Simulation summary

the reaction BHCl* → BCl* + H* on Mo(321) was studied in harmonic transition-state theory on r2SCAN+rVV10//rev-vdW-DF2 (remark: the same calculation in rev-vdW-DF2 missed its lab check on barriers), where its log₁₀ of the forward rate constant k$_f$ (s⁻¹) at 200 °C equals 10.4, its log₁₀ of the forward rate constant k$_f$ (s⁻¹) at 300 °C equals 10.8, its log₁₀ of the forward rate constant k$_f$ (s⁻¹) at 400 °C equals 11.2 and its log10 of the reverse rate coefficient in s⁻¹ per surface site at 300 °C, for unit coverages of the reacting species equals 4.2.
Within HSE06, interstitial hydrogen in low-density amorphous InGaZnO$_4$ (4.75 g/cm³) (168-atom sample no. 8) (remark: a learned potential made the glass; not checked against measurements; the RPA puts such levels lower in energy) is found to have an E$_{CBM}$ − ε(+1/-1) for the lowest-energy site at each q (hydride only at q = -1) of -0.80 eV and a (+1/-1) charge transition level below the conduction band minimum, between the most stable site of each charge state of -0.43 eV.
Within PBEsol on r2SCAN+rVV10 geometries, a free-standing HfO$_2$ slab (parent phase: monoclinic P21/c, orientation: (001), cation layers: 6) (at +1.5% biaxial strain, bare) (remark: not checked against measurements) is found to have a γ$_{surf}$ (mean of both faces, relative to the equally strained crystal) of 1.73 J m-2, a formation energy from unstrained monoclinic (P21/c) bulk of 508.3 meV per cation, a total energy of the uncleaved crystal at matching strain relative to that of undeformed monoclinic bulk (space group P21/c) of 19.6 meV per cation and a magnitude of the vacuum-level offset between the two faces of 0.00 eV.
Within r2SCAN+rVV10, a surface O atom (bonded to H and Si, and to Hf of the adsorbate; level with the adsorbate-free surface's top heavy atom) beside the adsorbed product of the step Hf-O-H* + Hf(NMe2)4 → Hf-O-Hf(NMe2)3* + HNMe2 (earlier: HfCl4 binds at O-H and loses Cl as HCl, then H2O replaces the grafted group's Cl with OH, releasing HCl (three times)) on α-cristobalite SiO2(101) with 4.9 single silanols per nm² (coverage 0.61 per nm²) (remark: the product may have lower forms) is found to have a d_O-H of 0.97 Å, a d_O-Si of 1.66 Å and a length of the O-Hf bond to the adsorbed species of 2.29 Å.
Si-site As (AsSi) in beta-Si$_3$N$_4$ (P6$_3$/m) (charge 0, spin 1/2, about Cs symmetry, nucleus: N with 2 Si at 1.73 Å and 1 As at 1.84 Å, 1.84 Å from the atom with the most spin) was studied in r2SCAN on HSE06 geometries (remark: this charge is never the stable one), where its ¹⁴N quadrupole coupling constant e²qQ/h equals -3.02 MHz and its spin density integrated over the atom's Voronoi cell equals 0.068 electrons.
The reaction SiHCl3(g) → SiCl3* + H* (dissociative adsorption) at the two atoms of one dimer (bare Si and bare Si) on Cl-terminated Si(001)-2×1 (except at the reaction site) (2.36 nm² cell) was studied in r2SCAN+rVV10, where its ZPE(TS) − ZPE(adsorbed reactants) equals -0.03 eV, its zero-point energy of the transition state relative to that of the isolated reactants equals -0.02 eV, its zero-point vibrational energy (ZPVE) correction to the adsorption energy prior to reaction equals 0.01 eV and its zero-point correction to the reaction energy (from the separated reactants to the product) equals 0.02 eV.
Within PBEsol on r2SCAN geometries, Ge on Ru's site at the top of the slip by 1/3[-12-10] on (10-10) in Ru (P6$_3$/mmc) (remark: not checked against measurements) is found to have a ΔE$_{seg}$ (site adjacent to the fault plane, nearest position, negative = segregation favored) of -0.463 eV and a segregation energy at the lowest-energy site near the fault (negative = bound) of -0.734 eV.
Within harmonic transition-state theory on rev-vdW-DF2, the reaction Ti(N(CH3)2)2(NH2)(Cp)* → Ti(N(CH3)2)(NH2)(Cp)* + N(CH3)2* on N/Ti-terminated TiN(100) (remark: this method missed its lab check on barriers; the barrier may be too low, as DFT didn't follow the whole path) is found to have a log₁₀ of the forward rate constant k$_f$ (s⁻¹) at 200 °C of 8.2, a log₁₀ of the forward rate constant k$_f$ (s⁻¹) at 300 °C of 9.0, a log₁₀ of the forward rate constant k$_f$ (s⁻¹) at 400 °C of 9.6 and a log10 of the reverse rate coefficient in s⁻¹ per surface site at 300 °C, for unit coverages of the reacting species of 2.1.
an adsorbed Ta atom on Si/Ta-terminated Ta$_2$Si(101) (CuAl$_2$ type) (ideal cut, lowest-energy termination) was studied in PBEsol (remark: the same calculation in r2SCAN missed its lab check on pure metals' adatoms; its lowest form is Ta on Si's site plus Si adatom; a lower path may exist; this ideal face wouldn't be stable in equilibrium), where its migration barrier perpendicular to [$\bar{1}$$\bar{1}$1] equals 2.69 eV, its diffusion activation energy normal to [$\bar{1}$$\bar{1}$1], including the defect formation energy, for the stoichiometric crystal at 300 °C equals 2.95 eV and its migration energy perpendicular to [$\bar{1}$$\bar{1}$1] referenced to the lowest metastable state on the path equals 2.50 eV.
Within HSE06 on r2SCAN geometries, an O atom (bonded to 3 In and 1 Ga; 3.61 Å from the defect) at interstitial H (charge -1; as H on metal; nearest metals Ga at 1.6 Å, In at 1.8 Å, Ga at 3.3 Å, In at 3.3 Å and In at 3.5 Å) in amorphous In-Ga-O with In:Ga = 1:1 (remark: such values missed their lab check; a learned potential made the glass; usually not the lowest form at this charge; includes a lasting rearrangement of the glass) is found to have a ¹⁷O NMR quadrupolar coupling parameter C_Q of 3.55 MHz.